Ta2O5 (space group Cmmm)
functional: HSE06
calculated band gap: 3.64 eV
observed: Ta2O5 (phase not stated): band gap 3.9 eV

ordered Sc0.25In0.5Al0.25N (space group C2/m)
functional: HSE06
calculated band gap: 2.67 eV

LuMo5 (space group P4/mmm), [100] axis strained uniaxially by +0.5%
functional: HSE06
calculated band gap: 0.00 eV

BaSr2Zn3O6 (space group C2), at 4.5 GPa
functional: DD-r2SCANH
calculated band gap: 5.21 eV

RuNiIr (space group I4mm)
functional: HSE06
calculated band gap: 0.00 eV

Mn2AlPb (space group I4mm)
functional: HSE06
calculated band gap: 0.00 eV

KRbPdO2 (space group C2/m)
functional: DD-PBE0
calculated band gap: 3.85 eV

Co2RhNi3Mg6 (space group Immm)
functional: HSE06
calculated band gap: 0.00 eV